Calculations on the reaction N(surface) + 3 HF(g) → 3 F(surface) + NH3(g) on initially clean (10-10) surface of GaN after 6.1 N per nm² have each been replaced by 3 F (0.99 nm² surface cell) with rev-vdW-DF2//r2SCAN+rVV10 (remark: not checked against measurements; a rebuilt layer, which a real surface needn't reach) yield an average reaction energy from zero to this coverage of -2.82 eV and an average ΔE of reaction over the coverage range from 4.1 per nm² to the present coverage of -2.13 eV. With RPBE//r2SCAN+rVV10, we obtain for the reaction H(g) → H(surface) on H/Ru(10-10) with 6.5 H atoms nm⁻² adsorbed on the originally clean surface (0.92 nm² surface cell) (remark: r2SCAN+rVV10 missed its lab check; its electronic state is in doubt; r2SCAN+rVV10's magnetism here may be an artefact) an average reaction energy from zero to this coverage of -2.73 eV. Calculations on the reaction HCl(g) → HCl(surface, split or whole) on hydroxylated α-Al2O3(1-102), with 4.1 terminal OH and 4.1 bridging OH per nm², after adsorbing 4.9 HCl per nm² (1.22 nm² cell) with HSE06//r2SCAN+rVV10 (remark: not checked against measurements; the starting surface has a lower form) yield an average reaction energy from zero to this coverage of -1.45 eV and an average ΔE of reaction over the coverage range from 3.3 per nm² to the present coverage of -0.78 eV. Calculations on the reaction 1/2 Br2(g) → Br(surface) on rearranged bare C54-TiSi2(001) carrying 0.6 adsorbed Br per nm² (1.57 nm² surface cell) with rev-vdW-DF2//r2SCAN+rVV10 (remark: not checked against measurements; a rebuilt layer, which a real surface needn't reach) yield an average reaction energy from zero to this coverage of -2.26 eV. Calculations on the reaction HF(g) → HF(surface, split or whole) on fluorinated MgO(111), with 13.1 bridging F per nm², after adsorbing 4.4 HF per nm² (0.92 nm² cell) with HSE06//r2SCAN+rVV10 (remark: not checked against measurements; a rebuilt layer, which a real surface needn't reach) yield an average reaction energy from zero to this coverage of -0.95 eV and an average ΔE of reaction over the coverage range from 2.2 per nm² to the present coverage of -1.72 eV. Calculations on the reaction HCl(g) → HCl(surface, split or whole) on Ge(111), each top Ge atom capped by one H, after adsorption of 4.8 HCl nm⁻² (1.25 nm² surface cell) with r2SCAN+rVV10 (remark: this method missed its lab check on metals; a rebuilt layer, which a real surface needn't reach) yield an average reaction energy from zero to this coverage of -0.27 eV and an average ΔE of reaction over the coverage range from 3.2 per nm² to the present coverage of -0.24 eV. Calculations on the reaction O(g) → O(surface) on initially bare Ag(100), after adsorbing 9.0 O per nm² (1.33 nm² cell) with RPBE//r2SCAN+rVV10 (remark: r2SCAN+rVV10 missed its lab check; a rebuilt layer, which a real surface needn't reach) yield an average reaction energy from zero to this coverage of -3.07 eV. With r2SCAN+rVV10, we obtain for the reaction H(g) → H(surface) on initially bare cubic TaN(100), after adsorbing 2.6 H per nm² (0.77 nm² cell) (remark: not checked against measurements; r2SCAN+rVV10's magnetism here may be an artefact; the starting surface has a lower form) an average reaction energy from zero to this coverage of -2.79 eV. Calculations on the reaction HCl(g) → Cl(surface) + 1/2 H2(g) on restructured clean β-Si3N4(0001) after a surface chlorine uptake of 5.3 atoms nm⁻² (1.50 nm² surface cell) with r2SCAN+rVV10 (remark: not checked against measurements; a rebuilt layer, which a real surface needn't reach; its edge-sharing tetrahedra may be unusually reactive) yield an average reaction energy from zero to this coverage of -1.47 eV. With RPBE//r2SCAN+rVV10, we obtain for the reaction HCl(g) → HCl(surface, split or whole) on reconstructed NH2-bearing α-cristobalite SiO2(101) carrying 4.9 adsorbed HCl per nm² (1.63 nm² surface cell) (remark: not checked against measurements; the surface is metastable, as it has a lower form) an average reaction energy from zero to this coverage of -0.57 eV and an average ΔE of reaction over the coverage range from 3.7 per nm² to the present coverage of -0.37 eV. With HSE06//r2SCAN+rVV10, we obtain for the reaction F(g) → F(surface) on initially unpassivated silicon (111), 2×2 adatom model with rest atoms, after adsorbing 5.2 fluorine atoms per nm² (1.53 nm² surface cell) (remark: r2SCAN+rVV10 missed its lab check on metals; a rebuilt layer, which a real surface needn't reach) an average reaction energy from zero to this coverage of -5.50 eV. With rev-vdW-DF2//r2SCAN+rVV10, we obtain for the reaction O(g) → O(surface) on asymmetric-dimer Si0.5Ge0.5(100)-p(2×2) dosed from the pristine state to 13.1 adsorbed O per nm² (1.23 nm² surface cell) (remark: r2SCAN+rVV10 missed its lab check on metals; a rebuilt layer, which a real surface needn't reach; one random arrangement of the alloy) an average reaction energy from zero to this coverage of -7.08 eV. Calculations on the reaction HF(g) → HF(surface, split or whole) on rearranged fluorinated hex-La2O3(0001) carrying F and 3.3 adsorbed HF per nm² (1.20 nm² surface cell) with r2SCAN+rVV10 (remark: not checked against measurements; a rebuilt layer, which a real surface needn't reach) yield an average reaction energy from zero to this coverage of -1.63 eV and an average ΔE of reaction over the coverage range from 1.7 per nm² to the present coverage of -1.87 eV. With HSE06//r2SCAN+rVV10, we obtain for the reaction HCl(g) → HCl(surface, split or whole) on initially bare 4H-SiC(11-20), after adsorbing 0.9 HCl per nm² (1.07 nm² cell) (remark: r2SCAN+rVV10 missed its lab check on metals) an average reaction energy from zero to this coverage of -3.21 eV. Calculations on the reaction O(surface) + 2 HF(g) → 2 F(surface) + H2O(g) on fluorinated monoclinic HfO2 (001) slab, 7.6 bridging F per nm², 5.7 O per nm² replaced by 2 F each (1.05 nm² surface cell) with HSE06//r2SCAN+rVV10 (remark: not checked against measurements; the starting surface has a lower form) yield an average reaction energy from zero to this coverage of -1.23 eV and an average ΔE of reaction over the coverage range from 3.8 per nm² to the present coverage of -0.55 eV. With RPBE//r2SCAN+rVV10, we obtain for the reaction O(surface) + F2(g) → 2 F(surface) + 1/2 O2(g) on fluorinated anatase TiO2(001) (F_term = 4.7 nm⁻²) after exchanging 1.6 O nm⁻² for 2 F each (1.28 nm² surface cell) (remark: not checked against measurements; a rebuilt layer, which a real surface needn't reach) an average reaction energy from zero to this coverage of -3.81 eV. With RPBE//r2SCAN+rVV10, we obtain for the reaction H2S(g) → S(surface) + H2(g) on NiSi(010) (Pnma, b < a and b < c) with 7.1 S atoms per nm² adsorbed on the clean surface (1.13 nm² surface cell) (remark: not checked against measurements; a rebuilt layer, which a real surface needn't reach; the starting surface has a lower form) an average reaction energy from zero to this coverage of -1.09 eV. With r2SCAN+rVV10, we obtain for the reaction Br(g) → Br(surface) on Br/Rh(100) with 10.5 Br atoms nm⁻² adsorbed on the originally clean surface (1.15 nm² surface cell) (remark: this method missed its lab check; a rebuilt layer, which a real surface needn't reach; its electronic state is in doubt; r2SCAN+rVV10's magnetism here may be an artefact) an average reaction energy from zero to this coverage of -2.98 eV. With rev-vdW-DF2//r2SCAN+rVV10, we obtain for the reaction HBr(g) → HBr(surface, split or whole) on initially bare tetragonal SrTiO3(001), TiO2-ended, after adsorbing 2.5 HBr per nm² (1.21 nm² cell) (remark: not checked against measurements; a rebuilt layer, which a real surface needn't reach) an average reaction energy from zero to this coverage of -1.69 eV and an average ΔE of reaction over the coverage range from 0.8 per nm² to the present coverage of -1.64 eV. With rev-vdW-DF2//r2SCAN+rVV10, we obtain for the reaction O(g) → O(surface) on CoSi2(111) with an Si-Co-Si surface trilayer, originally bare, with an adsorbed O density of 0.9 atoms nm⁻² (1.10 nm² surface cell) (remark: not checked against measurements) an average reaction energy from zero to this coverage of -5.67 eV. With rev-vdW-DF2//r2SCAN+rVV10, we obtain for the reaction HBr(g) → HBr(surface, split or whole) on rearranged form of bare monoclinic ZrO2(001), after adsorbing 8.4 HBr per nm² (1.07 nm² cell) (remark: not checked against measurements; a rebuilt layer, which a real surface needn't reach) an average reaction energy from zero to this coverage of -1.24 eV and an average ΔE of reaction over the coverage range from 5.6 per nm² to the present coverage of -0.85 eV. Calculations on the reaction OH(surface) + HBr(g) → Br(surface) + H2O(g) on hydroxylated bixbyite Y2O3(111) [3.1 bridging OH nm⁻², 0.5 OH nm⁻² → Br] (1.94 nm² surface cell) with r2SCAN+rVV10 (remark: not checked against measurements) yield an average reaction energy from zero to this coverage of -1.25 eV. Calculations on the reaction S(g) → S(surface) on S/Au(100) with 11.9 S atoms nm⁻² adsorbed on the originally clean surface (1.34 nm² surface cell) with r2SCAN+rVV10 (remark: this method missed its lab check; a rebuilt layer, which a real surface needn't reach) yield an average reaction energy from zero to this coverage of -3.37 eV. With RPBE//r2SCAN+rVV10, we obtain for the reaction O(surface) + 2 HBr(g) → 2 Br(surface) + H2O(g) on initially unmodified, bare monoclinic WO3(001) in which 5.5 O per square nanometre have each given way to 2 Br (1.08 nm² surface cell) (remark: not checked against measurements; a rebuilt layer, which a real surface needn't reach) an average reaction energy from zero to this coverage of 0.37 eV and an average ΔE of reaction over the coverage range from 3.7 per nm² to the present coverage of 0.58 eV. With r2SCAN+rVV10, we obtain for the reaction H(surface) + HBr(g) → Br(surface) + H2(g) on diamond(100)-(2×1), with one H on each dimer atom, after replacing 1.0 H per nm² by Br (1.01 nm² cell) (remark: this method missed its lab check on metals) an average reaction energy from zero to this coverage of 0.52 eV. With r2SCAN+rVV10, we obtain for the reaction 1/2 H2(g) → H(surface) on H-covered rutile SnO2(110) at 4.7 H/nm², starting from the bare surface (1.29 nm² surface cell) (remark: not checked against measurements; a rebuilt layer, which a real surface needn't reach; electrons probably enter the slab's conduction band, so it's sensitive to the cell and method; sensitive to the slab's thickness) an average reaction energy from zero to this coverage of -0.81 eV and an average ΔE of reaction over the coverage range from 3.1 per nm² to the present coverage of -0.53 eV. Calculations on the reaction N(g) → N(surface) on N/W(110) with 14.2 N atoms nm⁻² adsorbed on the originally clean surface (0.85 nm² surface cell) with RPBE//r2SCAN+rVV10 (remark: r2SCAN+rVV10 missed its lab check; a rebuilt layer, which a real surface needn't reach) yield an average reaction energy from zero to this coverage of -5.98 eV. Calculations on the reaction O(surface) + 1/2 S2(g) → S(surface) + 1/2 O2(g) on initially clean a-InGaZnO4 with substitutional S_O at an areal density of 7.7 nm⁻² (1.16 nm² surface cell) with HSE06//r2SCAN+rVV10 (remark: not checked against measurements; a rebuilt layer, which a real surface needn't reach; one patch of a glass that a learned potential made; the slab may be too thin) yield an average reaction energy from zero to this coverage of 0.63 eV. With r2SCAN+rVV10, we obtain for the reaction 1/2 Br2(g) → Br(surface) on Br/Al(100) with 0.8 Br atoms nm⁻² adsorbed on the originally clean surface (1.27 nm² surface cell) (remark: this method missed its lab check) an average reaction energy from zero to this coverage of -1.87 eV. Calculations on the reaction H2O(g) → O(surface) + H2(g) on O/Ir(100) with 0.9 O atoms nm⁻² adsorbed on the originally clean surface (1.18 nm² surface cell) with RPBE//r2SCAN+rVV10 (remark: r2SCAN+rVV10 missed its lab check) yield an average reaction energy from zero to this coverage of 0.72 eV. With RPBE//r2SCAN+rVV10, we obtain for the reaction 1/2 H2(g) → H(surface) on initially bare GaAs(110), after adsorbing 3.0 H per nm² (1.35 nm² cell) (remark: r2SCAN+rVV10 missed its lab check on metals) an average reaction energy from zero to this coverage of 0.06 eV and an average ΔE of reaction over the coverage range from 1.5 per nm² to the present coverage of 0.03 eV. With RPBE//r2SCAN+rVV10, we obtain for the reaction O(surface) + 2 HBr(g) → 2 Br(surface) + H2O(g) on Br-substituted rutile GeO2(110) (initially bare, 0.9 O/nm² replaced, 2 Br per O) (1.07 nm² surface cell) (remark: not checked against measurements; sensitive to the slab's thickness) an average reaction energy from zero to this coverage of -0.45 eV.